DFT results

SnAg4P10(10-14) (space group R3m, #160), terminated by 3 P, with Ag beneath; r2SCAN; work function: 5.12 eV
Nb5Si3B(10-11) (space group P63/mcm, #193), terminated by half a plane of Nb2B, with NbSi beneath; r2SCAN; work function: 3.97 eV
Sr6Pd2Au (space group P-31m), (10-10) surface, ending in Sr2Pd over Sr2Pd; r2SCAN; work function: 2.66 eV
Ru2SrAs2(001) (space group I4/mmm, #139), terminated by half a plane of Sr, with As beneath; r2SCAN; work function: 1.56 eV
Mn2UGe2(103) (space group I4/mmm, #139), Mn-terminated, with Ge beneath; r2SCAN; work function: 3.90 eV
Ti2Se(100) (space group Pnnm, #58), Se-terminated, with TiSe beneath; r2SCAN; work function: 3.90 eV
Z-phase NbCrN(111), NbN-terminated, with Cr beneath; r2SCAN; work function: 4.06 eV
RhNiAg2O4(001) (space group P2/m, #10), terminated by half a plane of Ag, with 2 O beneath; r2SCAN; work function: 4.80 eV
Cr2GeS4(110) (space group Fd-3m, #227), terminated by half a plane of S, with CrGeS2 beneath; r2SCAN; work function: 5.36 eV
GaPtLa(101) (space group Pnma, #62), LaPt-terminated, with La beneath; r2SCAN; work function: 2.60 eV
rock-salt LaSb(110) (space group Fm-3m, #225), LaSb-terminated, with LaSb beneath; r2SCAN+rVV10; work function: 3.65 eV
InTi2C MAX phase(0001), Ti-terminated, with C beneath; r2SCAN; work function: 4.68 eV
RuLa5Te2(110) (space group Pbam, #55), Te-terminated, with 2 La beneath; r2SCAN+rVV10; work function: 2.94 eV
La5AuSe4 (space group Immm), (105) surface, ending in La5AuSe4 over La5AuSe4; r2SCAN+rVV10; work function: 2.62 eV
Zn5Cu2Ni(001) (space group I4/mmm, #139), terminated by 2 Zn, with 2 Cu beneath; r2SCAN; work function: 4.15 eV
Ga12PdY4(100) (space group Im-3m, #229), terminated by half a plane of Ga, with PdGa8 beneath; r2SCAN; work function: 4.34 eV
Pd2Te3(10-11) (space group P-3m1, #164), terminated by half a plane of Pd, with Te, Te, Pd and Te beneath; r2SCAN+rVV10; work function: 4.91 eV
Al3Co5(110) (space group Cmmm, #65), CoAl-terminated, with CoAl and 2 Co beneath; r2SCAN; work function: 4.36 eV
beta1-AlCu3(100), terminated by half a plane of Cu, with CuAl beneath; r2SCAN; work function: 4.55 eV
ordered CuGa0.5Al0.5Te2(101) (space group I-42m, #121), terminated by half a plane of Ga, with Te beneath; r2SCAN+rVV10; work function: 5.18 eV
Zn3IrSc3Ge2(0001) (space group P-62m, #189), Sc3Ir-terminated, with Zn3Ge2 beneath; r2SCAN; work function: 4.06 eV
Zn2CaGe2(001) (space group I4/mmm, #139), terminated by half a plane of Ca, with Ge beneath; r2SCAN; work function: 3.35 eV
Ga3Co(111) (space group P42/mnm, #136), terminated by 2 Ga, with Co beneath; r2SCAN; work function: 4.60 eV
CuCaSrGeSi2(010) (space group Fmmm, #69), terminated by half a plane of SrCa, with CuGeSi2 beneath; r2SCAN; work function: 2.06 eV
Sc3Mg2In (space group P-3m1), (0001) surface, ending in Mg over Sc; r2SCAN; work function: 3.62 eV
ordered Ba1.5Ca0.5Zn(001) (space group P4mm, #99), Ba-terminated, with Zn beneath; r2SCAN; work function: 2.63 eV
AlHo2Si2(011) (space group Immm, #71), terminated by half a plane of Al, with HoSi beneath; r2SCAN; work function: 3.90 eV
Bi3In3Sr2(001) (space group Pmmm, #47), terminated by 2 Bi, with Sr beneath; r2SCAN+rVV10; work function: 4.63 eV
GaPtPdSc(111) (space group F-43m, #216), terminated by half a plane of Pd, with Ga beneath; r2SCAN; work function: 4.48 eV
AuSn4 (space group I41/a), (101) surface, ending in half a plane of Sn over Sn, Sn and Au; r2SCAN; work function: 4.28 eV
SrSi6 (space group Cmcm), (001) surface, ending in half a plane of Sr over Si; r2SCAN; work function: 2.88 eV
SnRuPr(101) (space group Pnma, #62), Pr-terminated, with Sn, Pr and Ru beneath; r2SCAN; work function: 2.98 eV